ZrSiO4 (I4_1/amd), nearest-neighbor Al_Si–Y_Zr pair, charge -1, spin 1/2, about Cs symmetry, nucleus: O with 1 Si at 1.63 Å and 2 Zr at 2.13 to 2.31 Å, 2.74 Å from the atom with the most spin, mean of 2 alike by r²SCAN on HSE06 geometries -> oxygen-17 quadrupole coupling constant (QCC) 2.61 MHz, Voronoi atomic spin population ρ 0.042 electrons
Ni2Al3 (P-3m1), unsupported (10-10) film with a thickness of 0.76 nm, made, 7-layer slab, Al-terminated on both sides by RPBE on rescaled r²SCAN geometries -> electronic density of states at the Fermi energy, N(EF) 0.287 states/(eV atom)
α-quartz SiO2 (P3_221), nearest-neighbor Hf_Si–Sn_Si pair, charge -1, spin 1/2, about C1 symmetry, nucleus: O with 1 Si at 1.59 Å and 1 Sn at 2.06 Å, 2.06 Å from the atom with the most spin by r²SCAN on HSE06 geometries (remark: a lower, rearranged state exists) -> oxygen-17 quadrupole coupling constant (QCC) 3.90 MHz, Voronoi atomic spin population ρ 0.173 electrons
amorphous SiOₓ with x = 1.75 (modelled as Si40O70), one He atom, at one cell's lowest site, centred 3.16 Å from the nearest atom of the undisturbed glass, closest contact He to O 3.15 Å, at rest by r²SCAN+rVV10 (remark: the glass is a bond-switching model) -> net Bader charge of the helium atom -0.01 e, displacement of the most displaced atom of the amorphous host 0.02 Å, glass deformation energy E_def 0.00 eV
NH2/NH-terminated β-Si3N4(0001) (6.0 NH2 nm⁻², 6.0 NH nm⁻²), band of the Si-N stretch of NH2 bonded to Si (mixed with the antisymmetric Si-N stretch of NH bonded to two Si; 3 modes per cell) at the reacting site after the step N-H* + N-Hf(NH2)3* → (N)2Hf(NH2)2* + NH3 (earlier: HfCl4 binds at N-H and loses Cl as HCl, then NH3 replaces the grafted group's Cl with NH2, releasing HCl (three times)), in-plane cell area of 1.5 nm² by r²SCAN+rVV10 (remark: not checked against measurements; the product may have lower forms; less sure, as it couples to atoms that were held) -> infrared band strength per cell for out-of-plane polarisation 21 km/mol
cubic Sc2O3, vacancy-mediated F diffusion on the O sublattice, path: the lowest for long-range travel, charge +1 by r²SCAN (remark: not checked against measurements) -> E_mig 2.11 eV
initially bare amorphous InGaZnO4, then modified (O replaced by 2 Br: 0.9 per nm²), recoil ejection of ZnBr from the surface, kick along the outward normal to the group ZnBr as a whole with ligands that it shared with its neighbours, which has 2 Zn-O, 1 Zn-Br and 1 Br-Zn bonds to the surface and whose Zn lies 1.53 Å below the highest atom, 1.16 nm² cell at 0 K, one trajectory after a recoil of 12.58 eV by r²SCAN molecular dynamics (remark: a learned potential made the glass) -> net rise of the ZnBr over the first 106.15 fs 3.52 Å, net rise of the ZnBr over the first 130.15 fs 4.05 Å, net rise of the ZnBr over the first 157.14 fs 4.54 Å, net rise of the ZnBr over the first 187.14 fs 5.03 Å
(0001) surface of α-Al2O3, hydroxylated with 15.3 bridging OH per nm², reaction O-H* + O-Ta(NtBu)(NEt2)2* → (O)2Ta(NtBu)(NEt2)* + HNEt2 (later ligand exchange; following O-H* + Ta(NtBu)(NEt2)3 → O-Ta(NtBu)(NEt2)2* + HNEt2; the grafted Ta is bonded to one O and two OH of the surface), in-plane supercell area of 1.37 nm² by r²SCAN+rVV10 (remark: this method missed its lab check on barriers; the path ends above the lowest product, and the step's own rise may be far lower) -> effective barrier with desorption included (largest climb from any state to a later one along the reaction path) 1.96 eV